HfZr3Sb2As2 in P3m1, neutral Zr vacancy defect (site 2 of 3), 32-atom cell by PBEsol => density of states N(E) averaged over approximately EF ± 0.4 eV 0.457 states/eV per atom
Ce3CoAlS7 (cerium cobalt aluminum sulfide) in P6_3, neutral F at an interstitial site, 24-atom cell by PBEsol => density of states N(E) averaged over approximately EF ± 0.4 eV 1.962 states/eV per atom, spin polarization around the Fermi energy 64.40 %, total spin magnetic moment of the cell 7 Bohr magnetons, largest local spin magnetic moment μ_spin 1.318 Bohr magnetons
MnV2O4 (manganese vanadium oxide) in I4_1/amd by r2SCAN-L (remark: not the ground state; doubtful: the cells may differ in a second way, such as a distortion that only some of them made, so their differences needn't come from the stated change) => density of states N(E) averaged over approximately EF ± 0.4 eV 0.634 states/eV per atom
In7AsSb6 in R3m by PBEsol => density of states N(E) averaged over approximately EF ± 0.4 eV 0.069 states/eV per atom